Calculations on the reaction O-SiHMe2* + H2O → O-SiMe2(OH)* + H2 (co-reactant's ligand exchange; following O-H* + SiH2Me2 → O-SiHMe2* + H2; the grafted Si is bonded to one O of the surface) on amorphous SiO2 with 4.1 OH per nm² (1.45 nm² cell) with HSE06-D3(BJ)//r2SCAN+rVV10 (remark: not checked against measurements; one patch of a glass that a learned potential made) yield a pre-reaction adsorption energy, negative when bound of -0.48 eV, a net reaction energy including product desorption, from separated reactants to separated products of -1.17 eV, an overall reaction energy at the best site found, separated reactants to separated products of -1.24 eV, a product-complex energy relative to the separated reactants (products adsorbed, not yet desorbed) of -1.23 eV and a desorption energy of the volatile product of 0.06 eV.
Calculations on the reaction C2H2(g) → C2H2* (addition to dangling bonds; one C atom bonds to each site) at the two atoms of the upper terrace's last dimer (bare Si and bare Si) on stepped silicon (001)-(2×1) surface, rebonded SB edge structure, all other surface sites capped by H (lateral cell area of 4.73 nm²) with rev-vdW-DF2//r2SCAN+rVV10 (remark: not checked against measurements; one of the step's bonds has already formed) yield a pre-reaction adsorption energy, negative when bound of -0.51 eV.